Computed values

According to r²SCAN, Li7CN2 [P4/mmm, #123] has a degree of current spin polarization (negative when minority-spin dominated) of -67 %, a minimum directional plasma frequency of 1.27 eV, a plasma frequency maximized over polarization directions of 2.94 eV, a ρλ figure of merit of 42.2 10⁻¹⁶ Ω m², a ρλ along the best axis of 32.2 10⁻¹⁶ Ω m² and a ρλ along the worst axis of 111.9 10⁻¹⁶ Ω m². According to r2SCAN+rVV10, LiIn3GaP3TeS [P2, #3] has a G of 27 GPa and a Young's modulus E of 69 GPa. According to r²SCAN, SiP4SeCl2 [P-1] (gap: HSE06, wavelength: 589, thickness: 500) has a computed Kane energy EP of the lowest direct interband transition of 1.71 eV. According to r2SCAN with the gap of HSE06, with independent particles, Ca2LaBiTe2 [P-3m1, #164] (gap: HSE06, wavelength: 237, period: 100, width: 30, height: 150) has an index of refraction of the film at 237 nm of 2.32 and an optical constant k of the film at 237 nm of 2.00. According to r2SCAN+rVV10, Li3Ti5Co3Ni2Ge5 [C2, #5] has a bulk elastic modulus of 156 GPa. At the r2SCAN, of the electrons alone, at long wavelengths level, Bi3S4Cl [P21/m, #11] shows a Δn of 0.703 and a refractive index of 2.642. At the r²SCAN level, V2Be3Zn [P63/mmc, #194] shows a volume per atom of 11 Å3/atom. According to r²SCAN, a Pb4Sn2TaAsO13(0 1 0) slab [Pmn21, #31] has a VBM depth below vacuum of 6.1 eV.